Simulation summary

Crystal	Space group	Case	Method	Result
Sc2TiO5	No. 36	substitutional Mn on the Sc site (site 1 of 2), substituted fraction x = 1/12	PBEsol+DMFT	largest screened d-shell local moment in the paramagnetic phase 3.878 Bohr magnetons; maximum instantaneous local moment of a d shell 3.960 Bohr magnetons
La2Rh2Au	No. 10	-	DFT-r2SCAN	theoretical band gap 0.00 eV